Computed values

Q: What does HSE06 give for MgScCo2Ni2 (space group Imm2)?
A: The formation energy is -0.4 eV/atom.

Q: What does HSE06 give for Cu4NiCa (space group P-6m2, #187) (remark: doubtful: it includes the strain energy of another functional's geometry)?
A: The formation energy is -0.1 eV/atom.

Q: What does HSE06 give for CuPtScMg (space group F-43m, #216)?
A: The formation energy is -0.8 eV/atom.

Q: What does revTPSS give for Ru2CO (space group R3m, #160)?
A: The formation energy is 0.2 eV/atom.

Task: estimate the PBEsol result for AgInRuH6 (space group P312).
Answer: formation energy 0.1 eV/atom

Q: What does LDA give for ordered Mg0.8Zn0.2Se (space group R-3m, #166) (remark: doubtful: it includes the strain energy of another functional's geometry)?
A: The formation energy is -1.1 eV/atom.

Q: What does LDA give for RuCrZrTa (space group P4mm, #99) (remark: doubtful: it includes the strain energy of another functional's geometry)?
A: The formation energy is -0.2 eV/atom.

Task: estimate the r²SCAN+rVV10 result for LuScTe3 (space group Cmc21, #36).
Answer: formation energy -1.4 eV/atom

Q: What does LDA give for PdTi (space group P4/mmm, #123) (remark: doubtful: it includes the strain energy of another functional's geometry)?
A: The formation energy is -0.5 eV/atom.

Task: estimate the LDA result for In5B2Sb3As4 (space group R3m, #160) (remark: doubtful: it includes the strain energy of another functional's geometry).
Answer: formation energy 0.2 eV/atom

Task: estimate the r²SCAN result for Ag2B2TeSe3 (space group C2).
Answer: formation energy -0.1 eV/atom

Q: What does r²SCAN give for SrLiAs (space group P63/mmc)?
A: The formation energy is -1.2 eV/atom.

Q: What does PET-OMAD-S (machine-learned potential) give for ZnRu2V (space group P4/mmm, #123)?
A: The formation energy is -0.2 eV/atom.

Q: What does r²SCAN+SOC give for AgLiZrHf (space group P4mm, #99)?
A: The formation energy is 0.0 eV/atom.

Q: What does r²SCAN+D3(BJ) give for Al3In4PAs6 (space group R3m, #160)?
A: The formation energy is -0.4 eV/atom.

In the lab, GaS (P63/mmc) shows a formation enthalpy of -209.3 kJ/mol (298 K).
Q: What does rev-vdW-DF2 give for gallium monosulfide (space group R-3m, #166)?
A: The formation energy is -0.7 eV/atom.

Task: estimate the r²SCAN result for Cu2MgSiO3Se (space group Cm, #8).
Answer: formation energy -1.6 eV/atom

Task: estimate the SCAN result for Bi2LaO4I (space group P4/mmm, #123).
Answer: formation energy -2.1 eV/atom

Task: estimate the PBEsol result for Ta2ZrGe2Si4 (space group C222, #21).
Answer: formation energy -0.5 eV/atom

Q: What does r²SCAN give for Al3GaS2Se4 (space group Cm)?
A: The formation energy is -1.0 eV/atom.

Task: estimate the HSE06 result for ordered AgIn0.5Ga0.5Se2 (space group I-4, #82).
Answer: formation energy -0.6 eV/atom

Q: What does r²SCAN give for In5P3S3 (space group Pmm2, #25)?
A: The formation energy is -0.5 eV/atom.

Task: estimate the PBEsol result for ScSi2NbO8 (space group I-4, #82).
Answer: formation energy -2.9 eV/atom

Q: What does BLYP give for SnGe7C4 (space group P3m1)?
A: The formation energy is 0.6 eV/atom.